Calculations on Hf on Al's site next to interstitial H in α-Al2O3 (space group R-3c) (charge +1, spin 1/2, about C1 symmetry, nucleus: Al with 6 O at 1.89 to 1.93 Å and 1 H at 1.93 Å, 1.93 Å from the atom with the most spin) with HSE06 hybrid DFT (remark: this charge is never the stable one) yield a ²⁷Al quadrupolar coupling constant of 0.58 MHz, a spin-up minus spin-down electron count in the atom's Voronoi cell of -0.004 electrons, a PAW-sphere s spin population of the atom of -0.002 electrons, an integrated p spin density inside the atomic PAW sphere of -0.004 electrons and an integrated d spin density inside the atomic PAW sphere of 0.001 electrons.

Calculations on aluminum-site technetium (Tc_Al) in aluminum nitride (charge +1, spin 1/2, about Cs symmetry, nucleus: Al with 4 N at 1.87 to 1.92 Å, 2.97 Å from the atom with the most spin, mean of 2 alike) with DD-PBE0 on HSE06 geometries yield a ²⁷Al quadrupolar coupling constant of 5.07 MHz and a spin-up minus spin-down electron count in the atom's Voronoi cell of 0.002 electrons.